crystal	space group	system	method	result	lab value
K4Sr2Sb2O	I4/mmm	-	DFT (r2SCAN)	density 3.57 g/cm³; energy above competing phases 58 meV/atom; cohesive energy 2.84 eV/atom	-
RhGeAs	Pmn21	-	hybrid DFT (HSE06)	density 8.34 g/cm³	-
PdZr2	I4/mcm	-	DFT (PBEsol)	density 8.19 g/cm³; states at Fermi level 1.17 per eV per atom	PdZr2 (amorphous): density 7.84 g/cm³ (melt-spun metallic glass, nominal composition)
Na2ZnAlH2	R3m	-	DFT (r2SCAN)	density 2.25 g/cm³; cohesive energy 2.07 eV/atom; states at Fermi level 0.215 per eV per atom	-
KGe5P7	Pmc21	-	r2SCAN+rVV10	density 3.03 g/cm³; energy above competing phases 10 meV/atom; cohesive energy 3.68 eV/atom	-
Bi2Ba2LiNa	P-6m2	-	r2SCAN+rVV10	density 5.77 g/cm³; cohesive energy 3.02 eV/atom	-
NaBiC2O6	R-3	-	DFT (r2SCAN)	density 4.71 g/cm³; energy above competing phases -6 meV/atom; cohesive energy 5.15 eV/atom	-
rhombohedral perovskite RbGeI3	-	-	r2SCAN+rVV10	density 4.34 g/cm³; energy above competing phases 33 meV/atom; cohesive energy 2.71 eV/atom	-
Y2O2Te	I4/mmm	-	DFT (r2SCAN)	density 5.83 g/cm³; energy above competing phases -105 meV/atom; cohesive energy 6.48 eV/atom	-
BaS3	P-421m	-	DFT (r2SCAN)	density 3.85 g/cm³; energy above competing phases -28 meV/atom; cohesive energy 4.01 eV/atom	density 3.94 g/cm³
NaKRb	P4/nmm	-	vdW-DF3-opt2	density 1.24 g/cm³; energy above competing phases 50 meV/atom; states at Fermi level 0.76 per eV per atom	-
LiSi	I41/a	-	DFT (r2SCAN)	density 1.87 g/cm³; energy above competing phases -8 meV/atom; cohesive energy 3.33 eV/atom	density 1.852 g/cm³
Ca3N2H4	R-3m	-	r2SCAN+rVV10	density 2.40 g/cm³; cohesive energy 3.68 eV/atom	-
ThHg3	Fm-3m	-	DFT (r2SCAN)	density 14.06 g/cm³; cohesive energy 2.09 eV/atom; states at Fermi level 0.425 per eV per atom	ThHg3 (Ni3Sn type, P63/mmc): density 14.39 g/cm³ (calculated from X-ray lattice parameters)
SnO	Fm-3	-	DFT (r2SCAN)	density 3.31 g/cm³; energy above competing phases 196 meV/atom; cohesive energy 4.26 eV/atom	SnO (P4/nmm): cohesive energy 4.3 eV per atom (heat of atomization of crystalline solid); SnO (tetragonal, P4/nmm): density 6.45 g/cm³ (298 K)
Os2PrSi2	I4/mmm	-	DFT (r2SCAN)	density 10.92 g/cm³; energy above competing phases -94 meV/atom; states at Fermi level 0.45 per eV per atom	-
Lu3B2N3	Cmmm	-	DFT (r2SCAN)	density 10.60 g/cm³; energy above competing phases 33 meV/atom; cohesive energy 6.57 eV/atom; states at Fermi level 0.13 per eV per atom	-
Heusler AlMnPd2	Fm-3m	-	DFT (r2SCAN)	density 8.41 g/cm³; energy above competing phases 17 meV/atom; cohesive energy 4.47 eV/atom; states at Fermi level 0.41 per eV per atom	-
LaHoO2Te	P4/mmm	-	DFT (PBEsol)	density 7.74 g/cm³	-
BePt3Li2	P-3m1	-	DFT (r2SCAN)	density 12.68 g/cm³; energy above competing phases 125 meV/atom; cohesive energy 4.58 eV/atom; states at Fermi level 0.36 per eV per atom	-
AlBe2Re3	P4/mmm	-	DFT (r2SCAN)	density 13.53 g/cm³; energy above competing phases 435 meV/atom; cohesive energy 5.56 eV/atom; states at Fermi level 0.68 per eV per atom	-
ZrGe2O6	R3	no spin	r2SCAN+rVV10	density 5.45 g/cm³; cohesive energy 5.87 eV/atom	-
SnP	P-3	-	DFT (r2SCAN)	density 4.69 g/cm³; energy above competing phases -25 meV/atom; cohesive energy 3.38 eV/atom; states at Fermi level 0.02 per eV per atom	SnP (hexagonal): density 4.98 g/cm³ (298 K)
H3B3O3	R3	-	r2SCAN+rVV10	density 1.34 g/cm³; energy above competing phases 121 meV/atom; cohesive energy 5.17 eV/atom	-